Calculated properties

| Crystal | Case | Method | Remark | Eel(S = 0) − Eel(S = 1) [eV] |
|---|---|---|---|---|
| gaseous MoCl4Br⁻ | triplet, anion of: bromotetrachloromolybdenum | ωB97M-V//ωB97X-D3(BJ) | the singlet is spin-contaminated, so the true gap is probably about twice this | 0.36 |